Calculated properties

NaTlCdS2 [C2/m] by BEEF-vdW → V/N 27.4 Å3/atom
Ti2SiO6 [C2] by DFT-r2SCAN → enthalpy of mixing ΔH_mix from the P3221 end members SiO2 and TiO2 6.989 meV per atom
K4SSe [R-3m] by DFT-PBEsol → V/N 34.8 Å3/atom
CsZnI3 [Cmc21], at 3 GPa by DFT-r2SCAN → longest Zn–X distance (X = first-shell neighbor) 2.618 Å, relative change in volume ΔV/V0 -17.89 %
Pt2B [P63/mmc], +2.25% biaxial strain in the (0001) plane by DFT-r2SCAN (remark: without LO-TO splitting) → maximum zone-center phonon frequency (no LO-TO splitting) 462 cm^-1
CoGe2 [Pnnm], on the lattice of IrGe2 by GAM → magnetization M 0.30 μB/atom
ScTeH [P-6m2] by MS2 → effective mass of electrons 0.34 m₀
scheelite-type RbTcO4 by DFT-PBEsol (remark: without LO-TO splitting) → maximum zone-center phonon frequency (no LO-TO splitting) 923 cm^-1
HgZn5S4Te2 [Cm] by DFT-PBEsol (remark: doubtful) → direction-averaged hole mass mh (harmonic mean) 0.263 m₀
PtAuAgZn [P4mm] by DFT-HSE06 → theoretical electronic band gap 0.00 eV
wurtzite GaN [P63mc], -1.2% axial strain in the [1-100] direction by N12-SX → theoretical electronic band gap 3.43 eV [experiment: unstrained GaN (P63mc): band gap 3.4 eV (bulk)]
WMoSSe3 [Pmn21] by rVV10 → ΔHf -0.63 eV per atom